{"compound": "(2×1)-O phase on Mo(110), with half a monolayer of O in threefold hollow sites", "system": "one impact of a neutral 50 eV Ar atom, incident along the normal, aimed at a point 0.1 Å from the middle of the widest gap between the top atoms, on a line that passes 1.57 Å from Mo 0.1 Å below the top and 1.60 Å from Mo 0.1 Å below the top, slab at 0 K, at maximum force on the projectile", "method": "r²SCAN molecular dynamics", "remark": "one trajectory, not a mean", "force experienced by the projectile [eV/Å]": 71.5, "distance between the projectile and the nearest Mo atom [angstrom]": 1.47, "height of the topmost host atom minus that of the projectile [angstrom]": 0.95, "kinetic energy (KE) of the impinging particle [eV]": 2.28}
{"compound": "monolayer WSe2", "system": "one impact of a neutral 25 eV Ar atom, incident along the normal, aimed at a point 0.1 Å from the highest W atom, on a line that passes 1.84 Å from Se at the top and 1.87 Å from Se at the top, slab at 0 K, at the moment of the greatest force on the projectile", "method": "r²SCAN molecular dynamics", "remark": "one trajectory, not a mean", "force experienced by the projectile [eV/Å]": 20.8, "distance between the projectile and the nearest W atom [angstrom]": 1.91, "height of the topmost host atom minus that of the projectile [angstrom]": -0.18, "kinetic energy (KE) of the impinging particle [eV]": 0.04}